First-principles data

The reaction Si-H* + aniline → Si-NHPh* + H2 on Si0.5Ge0.5(100)-(2×1), with one H on each dimer atom (1.22 nm² cell) was studied in optB88-vdW//r2SCAN+rVV10 (remark: not checked against measurements; one random arrangement of the alloy), where its reaction energy to the adsorbed products, relative to the separated reactants equals -0.65 eV, its overall energy change of reaction from isolated reactants to isolated products equals -0.57 eV and its byproduct desorption energy, E_des equals 0.08 eV.
Within RPBE//r2SCAN+rVV10, the reaction C4H10N* + H2O → BuNH2 + OH* at a full inhibitor layer of butylamine (bound by BuNH2 → C4H10N* + ½ H2; 2.5 per nm²) on bare Ru(0001) surface (slab cell with a surface area of 1.57 nm²) (remark: r2SCAN+rVV10 missed its lab check on layers' densities and losses) is found to have a reaction energy to the adsorbed products, relative to the separated reactants of -0.63 eV, an overall energy change of reaction from isolated reactants to isolated products of -0.73 eV and a byproduct desorption energy, E_des of -0.09 eV.
Within optB88-vdW//r2SCAN+rVV10, the reaction Hf(NEtMe)4 → C12H31HfN4* + H* (by C-H scission, on the surface's metal atoms; Hf(NEtMe)4 = tetrakis(ethylmethylamido)hafnium) on TiN (100), bare (slab cell with a surface area of 1.16 nm²) (remark: not checked against measurements) is found to have a reaction energy to the adsorbed products, relative to the separated reactants of -2.13 eV.
Al(CH3)3* + WCl5* → Al(CH3)3Cl* + WCl4* on W(110) was studied in optB88-vdW//rev-vdW-DF2 (remark: this method puts whole depositions too far uphill; a bond is so stretched that an adsorbate may be little more than its pieces), where its reaction energy relative to isolated adsorbed species, without coadsorbate interactions equals -0.90 eV.
the conversion of adsorbed MoO2(CH3)Br and adsorbed hydrogen into adsorbed MoO2Br and adsorbed CH4 on Mo(321) was studied in optB88-vdW//rev-vdW-DF2 (remark: this method puts whole depositions too far uphill), where its reaction energy relative to isolated adsorbed species, without coadsorbate interactions equals 0.10 eV.
Within rev-vdW-DF2//r2SCAN+rVV10, the reaction [C2H3O2]* + HfCp(NMe2)3 → NMe2* + [C2H3O2]Hf(C5H5)(NMe2)2 (HfCp(NMe2)3 = (cyclopentadienyl)tris(dimethylamido)hafnium) at a full inhibitor layer of acetic acid (bound by AcOH + NH2* → C2H3O2* + NH3; 4.3 per nm²), less one molecule per cell, on NH2/NH-terminated amorphous Si3N4 (4.3 NH2/nm², 4.3 NH/nm²) (slab cell with a surface area of 1.16 nm²) (remark: not checked against measurements; its edge-sharing tetrahedra may be unusually reactive; one patch of a glass that a learned potential made; the slab has a lower form) is found to have a reaction energy to the adsorbed products, relative to the separated reactants of -0.72 eV.
Within HSE06-D3(BJ)//r2SCAN+rVV10, the reaction O-SiMe2(NMe2)* + OH → O-SiMe2(NMeCH2)* + H2O (hydrogen abstraction by a radical; following O-H* + SiMe2(NMe2)2 → O-SiMe2(NMe2)* + HNMe2; the grafted Si is bonded to one O of the surface) on low-cristobalite SiO2(101) with 4.9 single silanol groups per square nanometre (lateral cell area of 1.63 nm²) (remark: not checked against measurements) is found to have a reaction energy after desorption of the gaseous product, relative to the separated reactants of -1.03 eV, a product-complex energy relative to the separated reactants (products adsorbed, not yet desorbed) of -1.28 eV and an E_des (product) of 0.24 eV.
Within RPBE//rev-vdW-DF2, the reaction IrCl(CO)2* → Ir(CO)2* + Cl* on Ir(111) (remark: this method puts whole depositions too far uphill) is found to have a reaction energy relative to isolated adsorbed species, without coadsorbate interactions of 0.03 eV.
the surface reaction CH2N(CH)CHC* → CH2N(C)CHC* + H* on the Ni-terminated δ-Ni2Si(100) surface (axes b < a < c) was studied in rev-vdW-DF2 (remark: not checked against measurements), where its reaction energy relative to isolated adsorbed species, without coadsorbate interactions equals 0.41 eV.
Cl transfer from Al(N(CH3)2)2Cl* to the Al/Rh-terminated RhAl(110) surface to give Al(N(CH3)2)2* and Cl* was studied in optB88-vdW//rev-vdW-DF2 (remark: this method puts whole depositions too far uphill), where its reaction energy relative to isolated adsorbed species, without coadsorbate interactions equals 0.31 eV.
Within HSE06-D3(BJ)//r2SCAN+rVV10, the reaction [C6H6N]* + MoCp2H2 → H* + [C6H6N]MoH(C5H5)2 (MoCp2H2 = bis(cyclopentadienyl)dihydridomolybdenum) at a full inhibitor layer of aniline (bound by aniline + OH* → C6H6N* + H2O; 4.5 per nm²), less one molecule per cell, on a-Al2O3 with an OH site density of 7.2 sites/nm² (slab cell with a surface area of 1.11 nm²) (remark: not checked against measurements; one patch of a glass that a learned potential made; the slab has a lower form) is found to have an overall energy change of reaction from isolated reactants to isolated products of 1.82 eV.
The reaction Cl* + H* → HCl(g) (recombinative desorption) at the two atoms of one dimer (Si-Cl and Si-H) on Si(001)-(2×1) with spectator H adatoms and a single Ga atom in the closest equivalent top-layer site without a direct bond to the reaction site (H-free Ga, 2.36 nm² cell) was studied in rev-vdW-DF2//r2SCAN+rVV10 (remark: not checked against measurements), where its overall reaction energy, products separated equals 2.77 eV, its energy of reaction to the adsorbed products (desorption not included) equals 2.53 eV and its E_des (product) equals 0.24 eV.
surface decomposition of CH3C* to CH2C* + H* on the Al termination of θ-CuAl2(001) was studied in rev-vdW-DF2 (remark: not checked against measurements), where its reaction energy relative to isolated adsorbed species, without coadsorbate interactions equals 0.71 eV.
The reaction PH3(g) → PH2* + H* (dissociative adsorption) at the two atoms of one dimer (bare Si and bare Si) on clean Si(001)-(2×1) with one Sn atom in the nearest equivalent top-layer site not bonded to the reaction site (lateral cell area of 2.36 nm²) was studied in r2SCAN+rVV10 (remark: not checked against measurements), where its energy change on going from the separated reactants to the product equals -2.33 eV.
Within RPBE//rev-vdW-DF2, MoI3* → MoI2* + I* on the Mo/Si-terminated (110) surface of tetragonal MoSi2 (remark: this method puts whole depositions too far uphill) is found to have a reaction energy relative to isolated adsorbed species, without coadsorbate interactions of 0.21 eV.
Within RPBE//rev-vdW-DF2, *CHCHCHCC → *CHCHCC + *CH on the Al-terminated (110) facet of Al3Ta (remark: not checked against measurements) is found to have a reaction energy relative to isolated adsorbed species, without coadsorbate interactions of 0.56 eV.
Within HSE06-D3(BJ)//r2SCAN+rVV10 with a ωB97M-V cluster correction, the reaction Cl* + H* → HCl(g) (recombinative desorption) at the two atoms of one dimer (Si-Cl and Si-H) on otherwise H-covered Si(001)-2×1, strained by +1.5% in its plane (2.44 nm² cell) (remark: not checked against measurements; a bare dimer is flat rather than buckled in some state; on this stretched face a flat dimer may be lower) is found to have an overall reaction energy, products separated of 3.12 eV.
The reaction O-H* + MoO2Cl2 → O-MoO2Cl* + HCl at a full inhibitor layer of trimethoxy(propyl)silane (bound by Si(nPr)(OMe)3 + H* → SiC5H13O2* + CH4O; 2.5 per nm²), less one molecule per cell, on a-HfO2 with an OH site density of 6.7 sites/nm² (slab cell with a surface area of 1.19 nm²) was studied in optB88-vdW//r2SCAN+rVV10 (remark: not checked against measurements; one patch of a glass that a learned potential made; the separated products may be too high), where its overall energy change of reaction from isolated reactants to isolated products equals -0.76 eV.
the reaction Ni(dmap)* → Ni(CH3N(CH3)CH2C(CH3)O)* + H* on Al/Ni-terminated NiAl(110) (dmap: 1-dimethylamino-2-propoxide) was studied in optB88-vdW//rev-vdW-DF2 (remark: this method puts whole depositions too far uphill), where its reaction energy relative to isolated adsorbed species, without coadsorbate interactions equals 0.83 eV.
The reaction Si-Si + H2O → Si-OH + H-Si of one molecule with one Si-Si bond in hydrogenated silicon-rich silicon nitride (SRN, a-SiN:H, H atomic fraction 13%) represented by Si52N56H16 (for a typical Si–Si bond of 2.58 Å, with 3 N and 1 Si neighbors on the attacked atom and 3 N and 1 Si on the leaving atom, whose other bonds make angles of 100°, 117° and 123° with this bond) was studied in r2SCAN on r2SCAN+rVV10 geometries (remark: the same calculation in r2SCAN+rVV10 missed its lab check on reaction energies; the glass is a bond-switching model; other bonds change too), where its ΔE_r with respect to the isolated gas molecule and the empty glass host (exothermic if < 0) equals 0.42 eV.
the reaction iPr-dad* → CH3CH(CH3)NCHCHNC(CH3)CH3* + H* on Ni/Si-terminated NiSi(111) (iPr-dad: 1,4-diisopropyl-1,4-diazabutadiene) was studied in optB88-vdW//rev-vdW-DF2 (remark: not checked against measurements; the surface itself rearranges), where its reaction energy relative to isolated adsorbed species, without coadsorbate interactions equals 0.22 eV.
The reaction O-H* + HfCp(OMe)3 → O-Hf(OMe)3* + CpH (HfCp(OMe)3 = (cyclopentadienyl)trimethoxohafnium) on a-Ta2O5 with an OH site density of 4.7 sites/nm² (slab cell with a surface area of 1.27 nm²) was studied in HSE06-D3(BJ)//r2SCAN+rVV10 (remark: not checked against measurements; one patch of a glass that a learned potential made; the slab has a lower form), where its reaction energy to the adsorbed products, relative to the separated reactants equals -1.63 eV, its overall energy change of reaction from isolated reactants to isolated products equals -1.26 eV and its byproduct desorption energy, E_des equals 0.37 eV.
Within HSE06-D3(BJ)//r2SCAN+rVV10, the reaction NH2* + H* → NH3(g) (recombinative desorption) at two neighbouring top atoms (B-NH2 and Ga-H) on (0001) surface of GaN, hydrogen-terminated away from the reaction site (three out of four top-layer atoms carry H, 1.05 nm² simulation cell) (remark: not checked against measurements; the reference surface relaxed to a lower form) is found to have an overall reaction energy, products separated of 2.27 eV, an energy of reaction to the adsorbed products (desorption not included) of 0.91 eV and an E_des (product) of 1.36 eV.
the reaction Me-amd* → CH3CNCH3* + CH3N* on Si-terminated IrSi(011) (axes b < a < c) (Me-amd: N,N'-dimethylacetamidinate) was studied in optB88-vdW//rev-vdW-DF2 (remark: not checked against measurements), where its reaction energy relative to isolated adsorbed species, without coadsorbate interactions equals 0.63 eV.